Computed values

With PBEsol, we obtain for a Sc_{Zr} center in FeV₃Zr₂ (R3̄m) (doped with 12.5% scandium) a N(E) within ~0.4 eV of EF of 1.019 states/eV per atom.
Calculations on a Zr_{Ti} center in TiNaO₂ (R3m) (site fraction 1/7) with r2SCAN yield a N(E) within ~0.4 eV of EF of 0.384 states/eV per atom.
Calculations on ordered Hf₀.₅Ti₀.₅Nb₂MnP₂ (Pm) with PBEsol yield a N(E) within ~0.4 eV of EF of 0.607 states/eV per atom, a spin polarization near EF of 0.16 %, a maximum site-projected spin moment of 1.853 μ_B and an E_mix (ref. HfNb₂MnP₂ and TiNb₂MnP₂, both Pmn21) of 2.253 meV per atom.
Calculations on NbW2CN2 (P-6m2) with MS2 (remark: doubtful) yield a N(E) within ~0.4 eV of EF of 0.265 states/eV per atom.